Computed values

When Fe2Pt9Au (P4/mmm, #123) is calculated with r2SCAN, the lattice parameter a is 3.909 Å and the c-axis lattice parameter is 11.82 Å.